compound	space group	method	result
La4SiTeS2	P2/m	r2SCAN+rVV10	average Bader volume per La atom 23.5 Å3; average Bader volume per Si atom 36.0 Å3; average Bader volume per Te atom 39.6 Å3; average Bader volume per S atom 29.9 Å3
monoclinic Ag6Zn2Al	C2/c	r²SCAN	average Bader volume per Ag atom 18.2 Å3; average Bader volume per Zn atom 13.6 Å3; average Bader volume per Al atom 11.0 Å3
triclinic C18H13BrS	P-1	r2SCAN+rVV10	average Bader volume per C atom 10.5 Å3; average Bader volume per H atom 6.7 Å3; average Bader volume per S atom 24.0 Å3; average Bader volume per Br atom 34.3 Å3
CsLiPuBr5	C2/c	r2SCAN+U	average Bader volume per Cs atom 40.5 Å3; average Bader volume per Li atom 4.1 Å3; average Bader volume per Pu atom 21.6 Å3; average Bader volume per Br atom 44.9 Å3
MgPd2Pt4	C2/m	r²SCAN	average Bader volume per Mg atom 5.1 Å3; average Bader volume per Pd atom 16.3 Å3; average Bader volume per Pt atom 17.2 Å3
orthorhombic Tl2CdBr4	Pbam	r2SCAN+rVV10	average Bader volume per Tl atom 32.2 Å3; average Bader volume per Cd atom 17.3 Å3; average Bader volume per Br atom 34.7 Å3
tetragonal CaC2	I4/mmm	r²SCAN	average Bader volume per Ca atom 13.0 Å3; average Bader volume per C atom 17.4 Å3
trigonal Pt2Ga3	P-3m1	r²SCAN	average Bader volume per Pt atom 21.4 Å3; average Bader volume per Ga atom 13.0 Å3
Bi5Sb7	Cm	r2SCAN+rVV10	average Bader volume per Bi atom 32.0 Å3; average Bader volume per Sb atom 33.4 Å3
hexagonal VIrGe	P-6m2	r²SCAN	average Bader volume per V atom 10.1 Å3; average Bader volume per Ir atom 19.1 Å3; average Bader volume per Ge atom 14.1 Å3
hexagonal Y3Mg3CuAgAu	P-6	r²SCAN	average Bader volume per Y atom 17.9 Å3; average Bader volume per Mg atom 9.1 Å3; average Bader volume per Cu atom 41.0 Å3; average Bader volume per Ag atom 39.2 Å3; average Bader volume per Au atom 41.1 Å3
Zr5Sb3O	P63/mcm	r²SCAN	average Bader volume per Zr atom 15.7 Å3; average Bader volume per Sb atom 28.7 Å3; average Bader volume per O atom 11.7 Å3
orthorhombic CaCuCo2F8	Cmmm	r2SCAN+U	average Bader volume per Ca atom 11.6 Å3; average Bader volume per Cu atom 8.9 Å3; average Bader volume per Co atom 9.5 Å3; average Bader volume per F atom 14.1 Å3
PdPt4	Immm	r²SCAN	average Bader volume per Pd atom 13.7 Å3; average Bader volume per Pt atom 15.6 Å3
hexagonal LaYRh4Sn2	P-6m2	r²SCAN	average Bader volume per La atom 21.2 Å3; average Bader volume per Y atom 14.8 Å3; average Bader volume per Rh atom 21.0 Å3; average Bader volume per Sn atom 20.7 Å3
rhombohedral Hf4FeCo2	R-3m	r²SCAN	average Bader volume per Hf atom 15.6 Å3; average Bader volume per Fe atom 16.6 Å3; average Bader volume per Co atom 20.6 Å3
γ-WO3	-	r²SCAN	average Bader volume per W atom 9.0 Å3; average Bader volume per O atom 14.6 Å3
triclinic C22H24Cl4Cu2N6S2	P-1	r2SCAN+rVV10	average Bader volume per N atom 15.6 Å3; average Bader volume per H atom 6.1 Å3; average Bader volume per Cu atom 11.2 Å3; average Bader volume per C atom 9.9 Å3; average Bader volume per S atom 21.7 Å3; average Bader volume per Cl atom 31.7 Å3
rhombohedral Ca8AsP3I4	R-3m	r2SCAN+rVV10	average Bader volume per Ca atom 14.7 Å3; average Bader volume per As atom 42.1 Å3; average Bader volume per P atom 40.2 Å3; average Bader volume per I atom 47.9 Å3
Y3In3HfTe8	R-3m	r2SCAN+rVV10	average Bader volume per Y atom 16.5 Å3; average Bader volume per In atom 29.0 Å3; average Bader volume per Hf atom 15.5 Å3; average Bader volume per Te atom 43.9 Å3
hexagonal PtAu15	P-6m2	r²SCAN	average Bader volume per Pt atom 17.6 Å3; average Bader volume per Au atom 17.4 Å3
orthorhombic SrZn2Sb2	Amm2	r2SCAN+rVV10	average Bader volume per Sr atom 21.4 Å3; average Bader volume per Zn atom 17.1 Å3; average Bader volume per Sb atom 40.3 Å3
hexagonal SrPd3Cu2	P6/mmm	r²SCAN	average Bader volume per Sr atom 18.0 Å3; average Bader volume per Pd atom 19.7 Å3; average Bader volume per Cu atom 13.7 Å3
orthorhombic TlSr2CoO5	Cmc21	r2SCAN+U	average Bader volume per Tl atom 15.9 Å3; average Bader volume per Sr atom 15.9 Å3; average Bader volume per Co atom 9.0 Å3; average Bader volume per O atom 13.9 Å3